Q: What does PBEsol ΔSCF on r²SCAN+rVV10 geometries give for a surface Mo atom (bonded to 10 Mo, and to N, C and Co of the adsorbate; 0.2 Å above the adsorbate-free surface's top heavy atom; one of 2 alike) beside intact adsorbed Co(CO)3(NO) on pristine molybdenum (110) substrate (surface coverage 0.89 nm⁻²) (remark: its lab check passed, but had no case like this)?
A: The core-level Mo 3d5/2 binding energy (from the Fermi level, calibrated to one measured line) is 227.97 eV and the core-level Mo 3d5/2 binding-energy shift (relative to the substrate's own line) is 0.07 eV.

Task: estimate the HSE06 ΔSCF on r²SCAN+rVV10 geometries result for a Mo atom (in MoO2; bonded to 2 O, and to 3 O of the surface) of the adsorbed product of the step O-H* + O-MoO2Cl* → (O)2MoO2* + HCl (earlier: MoO2Cl2 binds at O-H and loses Cl as HCl) on monoclinic HfO2(-111) hydroxylated to 2.3 bridged and 2.3 terminal OH groups/nm² (surface coverage 0.76 nm⁻²) (remark: its lab check passed, but had no case like this; its calibration, in a metal, may not carry over; the product may have lower forms; functionals disagree widely; less sure for a transition metal in a compound).
Answer: core-level Mo 3d5/2 binding energy (from the vacuum level of the adsorbate-free surface, calibrated to one measured line) 237.77 eV